Simulation summary

## BaMgBiH [P4/nmm, tetragonal], (101) slab, d_slab = 8.4 Å
HSE06 results
calculated band gap: 1.5 eV

## KCl2 [C2/m, monoclinic], (010) slab, d_slab = 6.5 Å
HSE06 results
calculated band gap: 4.0 eV

## alpha-RuP4 [P21/c]
HSE06 results
cell parameter a: 4.674 Å
b lattice parameter: 4.663 Å
cell parameter along the c axis: 7.096 Å
ρ_calc: 4.895 g/cm³
⟨d_NN⟩: 2.206 Å
lattice angle β of the conventional cell: 99.35 degrees
measured: density = 4.86 g/cm³ (r (CdP4 type), 298 K, X-ray density)

## ordered Ba0.5Ca0.5 [R-3m, rhombohedral], substitutional Y impurity at the Ca site, 1/16 substitution
r2SCAN results
cell parameter a: 4.167 Å
cell parameter along the c axis: 20.83 Å
mean distance between the dopant and its 12 nearest neighbours: 4.119 Å
relative change in volume per atom: -1.216 %